Crystal & Symmetry & System & Theory & Energy of substitution [eV] \\
\hline
intermetallic HfTiIr4Zn2 & No. 123 & Mn_Ti, 1 in 4 & r2SCAN & 1.7 \\
In4NPAs2 & No. 6 & Cd_In (site 1 of 4), 1 in 16 & r2SCAN & 1.0 \\